Computed values

Calculations on the (995)/(-3 -3 13) asymmetric tilt boundary with a Σ11 misorientation about [1-10] in face-centred cubic Cu with DFT (PBEsol) (remark: not checked against measurements; the work of separation may be too high; may not be converged; may depend on the cell's size) yield an ideal work of separation of 3.16 J/m^2.
With r2SCAN ΔSCF on r2SCAN+rVV10 geometries, we obtain for an N atom (bonded to 2 C and Si; accepting an H bond from O) of intact adsorbed SiMe2(NMe2)2 on hydroxylated monoclinic HfO2(-111), with 2.3 terminal OH and 2.3 bridging OH per nm² (coverage 0.76 per nm²) (remark: not checked against measurements) a nitrogen 1s core-level shift (CLS) vs. the N atom with 2 C and one Si as nearest neighbours in the free SiMe2(NMe2)2 molecule of 0.16 eV, a N 1s core-electron binding-energy shift excluding final-state effects, relative to N coordinated by 2 C and Si in gas-phase SiMe₂(NMe₂)₂ of 1.21 eV and a final-state contribution to the N 1s binding-energy shift relative to N bonded to 2 C and Si in gas-phase SiMe2(NMe2)2 of -1.05 eV.
Calculations on an O atom (bonded to C, and to Al of the surface) of intact adsorbed CoCp(CO)2 on amorphous Al2O3 with 7.2 F per nm² (coverage 0.90 per nm²) with PBEsol ΔSCF on r2SCAN+rVV10 geometries (remark: not checked against measurements; one small patch, and a learned potential made the glass; the surface is metastable, as it has a lower form; a bond of the surface opens) yield a core-level O 1s binding-energy shift (relative to O bonded to C in gaseous CoCp(CO)2) of 1.03 eV.
Calculations on Ti on the Al site in InAl7N8 (Cm) (an ordered alloy, on the 4b site with 4 N neighbours at a mean 1.90 Å) with hybrid DFT (HSE06) (remark: this method missed its lab check on levels) yield a zero-phonon line for hole capture in charge state 0 of 3.28 eV, a Franck–Condon relaxation energy on hole trapping by the 0 charge state of 0.81 eV, a ⟨ħω⟩ (h⁺ capture, initial q = 0) of 84 meV, a lower bound on the electron–phonon coupling strength (Huang–Rhys S) for hole capture at defect charge 0 of 9.6, a classical barrier for nonradiative hole capture in charge state 0 of 1.89 eV and an emission maximum assuming radiative hole capture by a center of charge 0 of 2.47 eV.
With DFT (PBEsol), we obtain for Sn-substituted rutile TiO2 (1 Sn_Ti per 8-f.u. cell) ((001) film at 0% biaxial strain, space group C2/m, the ideal rutile cell's axes a ≤ b) (remark: not checked against measurements) a cell length a of 4.623 angstrom, a b of 4.623 angstrom, a unit-cell edge length c of 2.974 angstrom, a V per formula unit of 31.77 Å³ and a largest deviation of α, β or γ from 90° of 0.3 °.
Calculations on 1-hexyne adsorbed on amorphous SiO2 surface with an OH density of 4.1 nm⁻² (1.45 nm² cell, gas at 10 Pa) with transition-state theory on HSE06-D3(BJ)//r2SCAN+rVV10 (remark: not checked against measurements; one patch of a glass that a learned potential made; the slab has a lower form) yield a log10(equilibrium coverage) of the molecularly adsorbed species at 250 °C, as a fraction of sites and with reactions neglected of -4.1.
Calculations on the reaction [C2H6N]* + HfCp2Cl2 → Cl* + [C2H6N]Hf(C5H5)2Cl (HfCp2Cl2 = dichlorobis(cyclopentadienyl)hafnium) at a full inhibitor layer of bis(dimethylamino)dimethylsilane (bound by SiMe2(NMe2)2 → SiC4H12N* + C2H6N*; 1.3 per nm²) on pristine W(110) (1.48 nm² cell, gas at 10 Pa) with transition-state theory on r2SCAN+rVV10 (remark: not checked against measurements; from a constrained structure, not a true saddle; with estimated vibrations) yield a lg(r_net / s⁻¹) per site, competing pathways excluded, T = 150 °C of -17.9, a lg(r_net / s⁻¹) per site, competing pathways excluded, T = 250 °C of -14.8 and a lg(r_net / s⁻¹) per site, competing pathways excluded, T = 350 °C of -12.7.
Calculations on the surface reaction CH3CH2CH2CH2_ads → CH3CH2CH2CH_ads + H_ads on single-crystal Rh(111) with r2SCAN+rVV10//rev-vdW-DF2 (remark: the same calculation in rev-vdW-DF2 missed its lab check; the slab's lower magnetic state isn't used) yield a reaction barrier measured from the adsorbed reactant of 0.33 eV.
With r2SCAN+rVV10//rev-vdW-DF2, we obtain for CF2O adsorbed on Ru(0001) (remark: the same calculation in rev-vdW-DF2 missed its lab check on binding energies; some starts fell apart, so it may be short-lived) a harmonic free energy of adsorption at 10 Pa and 200 °C of 0.14 eV, a harmonic free energy of adsorption at 10 Pa and 300 °C of 0.40 eV and a harmonic free energy of adsorption at 10 Pa and 400 °C of 0.66 eV.
With LAK, we obtain for interstitial C in a stack of orthorhombic Hf0.5Zr0.5O2 between TiN(111) electrodes with 5.6 more O per nm² (1.4 Å from the electrode's outer plane at interface 1, 6.3×10¹³ per cm²) (remark: one site in one model; the defect moves or rebonds away from this site) a change in the electrode's Bader electron count caused by the defect of -0.71 and a Bader charge of the C atom of -2.12 e.
Calculations on a Si atom (in H7NSi3; bonded to 3 H and N) of reacted trisilylamine (split into H7NSi3 (on Al and Ni) and 2 × H (on Ni)) on pristine NiAl (110) facet (coverage 1.08 per nm²) with r2SCAN ΔSCF on r2SCAN+rVV10 geometries (remark: not checked against measurements; other products may be lower) yield a Si 2p3/2 XPS chemical shift vs. Si bonded to 3 H and N in the free SiH3(NSi2H6) molecule, corrected by adding the work function of the surface without the adsorbate of -1.30 eV, an initial-state part of the Si 2p3/2 shift (relative to Si bonded to 3 H and N in gaseous SiH3(NSi2H6), after adding the adsorbate-free surface's work function) of 0.77 eV and a final-state (screening) part of the Si 2p3/2 shift (relative to Si bonded to 3 H and N in gaseous SiH3(NSi2H6), after adding the adsorbate-free surface's work function) of -2.07 eV.
Calculations on a free-standing (-111) film of 5 cation layers cut from monoclinic (P21/c) Hf0.5Zr0.5O2 (Hf and Zr in alternate planes, with 3 HCl taken up on each face per 44 Å² cell) with r2SCAN+rVV10 (remark: not checked against measurements; sensitive to the arrangement of H; the k-mesh can miss a band edge) yield an ionisation energy (mean of both faces) of 8.09 eV, an E_vac − E_CBM averaged over both faces of 4.45 eV and a theoretical band gap (counting any surface states) of 3.65 eV.
With r2SCAN+rVV10, we obtain for single Co atom on freestanding 1T-HfS2 monolayer with two S vacancies at nearest sites on opposite faces (at the transition state for passing through) an out-of-plane distance from the centre plane of the sheet of 0.43 angstrom, a Bader charge of Co of -0.57 e, a distance of closest approach between Co and Hf atoms of 2.34 angstrom, a distance of closest approach between Co and S atoms of 2.44 angstrom and a deformation energy of the sheet of 0.32 eV.
Calculations on the reactant complex of the gas-phase ligand exchange Al(CH3CH(CH3)O)(CH3)2 + SiH2Cl2 → Al(CH3)2Cl + SiH2ClOCH(CH3)2 (singlet) with r2SCAN-D4//ωB97X-D3(BJ) (remark: not checked against measurements) yield a relative enthalpy ΔH at 298 K (isolated reactants taken as zero) of -52.1 kJ/mol.
With DD-PBE0, we obtain for nitrogen incorporated in place of oxygen in an amorphous Ga-Zn-O network (Ga-to-Zn ratio of 5 to 1) (at an O site originally bonded to Ga at 1.86 Å, Ga at 1.89 Å, Ga at 1.98 Å) (remark: a learned potential made the glass; not checked against measurements, and a related check on crystals missed; a single hole may be bound too weakly; one site in one model; may include the glass's own relaxation) an effective electron correlation energy (U) of 0.45 eV.
Calculations on a neutral Al atom on Si's site in H-covered 4H-SiC(11-20) (1.07 nm² cell) with rev-vdW-DF2//r2SCAN+rVV10 (remark: r2SCAN+rVV10 missed its lab check) yield a segregation energy from the fifth atomic layer to the top atomic layer (negative if favourable) of 0.34 eV, a segregation energy from the fifth atomic layer to the second atomic layer (negative if favourable) of 0.10 eV, a relative energy of the impurity in the third vs. the fifth atomic layer (negative if the third is more stable) of 0.00 eV, a segregation energy from the fifth atomic layer to the fourth atomic layer (negative if favourable) of 0.01 eV and a segregation energy from the fifth atomic layer to the top atomic layer, with that site's H gone to the gas as ½ H2 (negative if favourable) of -0.56 eV.